Calculations on initially bare tetragonal SrTiO3(001), TiO2-ended, after replacing 5.0 O per nm² by 2 Cl each (1.21 nm² cell) with r²SCAN+rVV10 (remark: a rebuilt layer, which a real surface needn't reach; from a provisional projection) yield a mean Ti–O back-bond ICOHP on the unmodified surface (bonds that stay intact, surface Ti later lifted and bonded to 3 added Cl) of -4.74 eV and a mean post-modification ICOHP of the unbroken back bonds to oxygen for a lifted surface titanium atom bonded to 3 of the added chlorine atoms of -6.26 eV.
Calculations on initially clean rutile GeO₂(110) with 3.7 adsorbed HBr molecules per nm² (in-plane supercell area: 1.07 nm2) with r²SCAN+rVV10 (remark: from a provisional projection; sensitive to the slab's thickness) yield a back-bond strength as mean ICOHP before modification, Ge–O bonds that stay intact at surface Ge bonding to 1 added Br of -6.25 eV and a post-modification mean ICOHP of surviving back bonds to O at surface Ge bonded to 1 added Br of -5.40 eV.
Calculations on the initially clean α-Al₂O₃(11̄02) surface with 6.6 O atoms per nm² each replaced by 2 Cl (in-plane supercell area: 1.22 nm2) with r²SCAN+rVV10 (remark: a rebuilt layer, which a real surface needn't reach; from a provisional projection) yield a back-bond strength as mean ICOHP before modification, Al–O bonds that stay intact at surface Al bonding to 1 added Cl of -4.77 eV and a post-modification mean ICOHP of surviving back bonds to O at surface Al bonded to 1 added Cl of -4.85 eV.